{"compound": "Cu₂Pt₈Hf", "space_group": "C2/m", "method": "r2SCAN", "Hf 5d projected DOS at the Fermi level (states/eV per Hf atom)": 0.25, "Pt 5d projected DOS at the Fermi level (states/eV per Pt atom)": 0.82, "Cu 3d projected DOS at the Fermi level (states/eV per Cu atom)": 0.18}
{"compound": "TaTe₄", "space_group": "P4/ncc", "method": "r2SCAN+rVV10", "Ta 5d projected DOS at the Fermi level (states/eV per Ta atom)": 0.20, "Te 5s projected DOS at the Fermi level (states/eV per Te atom)": 0.011, "Te 5p projected DOS at the Fermi level (states/eV per Te atom)": 0.12}
{"compound": "Ga₅Au", "space_group": "C2/m", "method": "r2SCAN", "Au 5d projected DOS at the Fermi level (states/eV per Au atom)": 0.095, "Ga 4s projected DOS at the Fermi level (states/eV per Ga atom)": 0.10, "Ga 4p projected DOS at the Fermi level (states/eV per Ga atom)": 0.22}
{"compound": "Ca2MgAg4Ga3", "space_group": "P-4m2", "method": "r2SCAN", "Ca 3d projected DOS at the Fermi level (states/eV per Ca atom)": 0.51, "Ag 4d projected DOS at the Fermi level (states/eV per Ag atom)": 0.070, "Ga 4s projected DOS at the Fermi level (states/eV per Ga atom)": 0.056, "Ga 4p projected DOS at the Fermi level (states/eV per Ga atom)": 0.81}
{"compound": "NiTiY", "space_group": "P4/nmm", "method": "r2SCAN", "Y 4d projected DOS at the Fermi level (states/eV per Y atom)": 1.09, "Ti 3d projected DOS at the Fermi level (states/eV per Ti atom)": 0.95, "Ni 3d projected DOS at the Fermi level (states/eV per Ni atom)": 0.27}
{"compound": "Ta₃Si", "space_group": "I4̄", "method": "r2SCAN", "Ta 5d projected DOS at the Fermi level (states/eV per Ta atom)": 0.61, "Si 3p projected DOS at the Fermi level (states/eV per Si atom)": 0.084}
{"compound": "AuPdSr₂P₂", "space_group": "P6̄m2", "method": "r2SCAN", "Sr 4d projected DOS at the Fermi level (states/eV per Sr atom)": 0.088, "Pd 4d projected DOS at the Fermi level (states/eV per Pd atom)": 0.22, "Au 5d projected DOS at the Fermi level (states/eV per Au atom)": 0.073, "P 3p projected DOS at the Fermi level (states/eV per P atom)": 0.25}
{"compound": "Mo₈VTa₃", "space_group": "Immm", "method": "r2SCAN", "Ta 5d projected DOS at the Fermi level (states/eV per Ta atom)": 0.30, "V 3d projected DOS at the Fermi level (states/eV per V atom)": 0.58, "Mo 4d projected DOS at the Fermi level (states/eV per Mo atom)": 0.31}
{"compound": "ordered Ta₁.₅Nb₀.₅Se", "space_group": "P4mm", "method": "r2SCAN+rVV10", "Ta 5d projected DOS at the Fermi level (states/eV per Ta atom)": 0.63, "Nb 4d projected DOS at the Fermi level (states/eV per Nb atom)": 1.12, "Se 4p projected DOS at the Fermi level (states/eV per Se atom)": 0.14}
{"compound": "Tl₃Sr₄Li", "space_group": "R3̄m", "method": "r2SCAN", "Sr 4d projected DOS at the Fermi level (states/eV per Sr atom)": 0.40, "Tl 6s projected DOS at the Fermi level (states/eV per Tl atom)": 0.019, "Tl 6p projected DOS at the Fermi level (states/eV per Tl atom)": 0.63}
{"compound": "CuPd₄Fe", "space_group": "Cmmm", "method": "r2SCAN", "Fe 3d projected DOS at the Fermi level (states/eV per Fe atom)": 0.66, "Pd 4d projected DOS at the Fermi level (states/eV per Pd atom)": 0.35, "Cu 3d projected DOS at the Fermi level (states/eV per Cu atom)": 0.16}
{"compound": "Ce2HfNbN5", "space_group": "Cmc21", "method": "r2SCAN", "Ce 5d projected DOS at the Fermi level (states/eV per Ce atom)": 0.084, "Ce 4f projected DOS at the Fermi level (states/eV per Ce atom)": 0.61, "Hf 5d projected DOS at the Fermi level (states/eV per Hf atom)": 0.073, "Nb 4d projected DOS at the Fermi level (states/eV per Nb atom)": 0.099, "N 2p projected DOS at the Fermi level (states/eV per N atom)": 0.013}
{"compound": "Fe₂ErB₂", "space_group": "I4/mmm", "method": "r2SCAN", "Er 5d projected DOS at the Fermi level (states/eV per Er atom)": 0.29, "Fe 3d projected DOS at the Fermi level (states/eV per Fe atom)": 0.35, "B 2p projected DOS at the Fermi level (states/eV per B atom)": 0.18}
{"compound": "CaAgTl", "space_group": "P-6m2", "method": "r2SCAN", "Ca 3d projected DOS at the Fermi level (states/eV per Ca atom)": 0.40, "Ag 4d projected DOS at the Fermi level (states/eV per Ag atom)": 0.047, "Tl 6s projected DOS at the Fermi level (states/eV per Tl atom)": 0.032, "Tl 6p projected DOS at the Fermi level (states/eV per Tl atom)": 0.77}
{"compound": "Zn₂RhMn", "space_group": "I4/mmm", "method": "r2SCAN", "Mn 3d projected DOS at the Fermi level (states/eV per Mn atom)": 0.22, "Rh 4d projected DOS at the Fermi level (states/eV per Rh atom)": 0.36, "Zn 3d projected DOS at the Fermi level (states/eV per Zn atom)": 0.008}
{"compound": "Y2RhGa6", "space_group": "P-3m1", "method": "r2SCAN", "Y 4d projected DOS at the Fermi level (states/eV per Y atom)": 0.86, "Rh 4d projected DOS at the Fermi level (states/eV per Rh atom)": 1.07, "Ga 4s projected DOS at the Fermi level (states/eV per Ga atom)": 0.065, "Ga 4p projected DOS at the Fermi level (states/eV per Ga atom)": 0.37}